hybrid DFT (HSE06) gives ZnCoAl4O8 in F-43m, cubic a computed bandgap of 4.97 eV.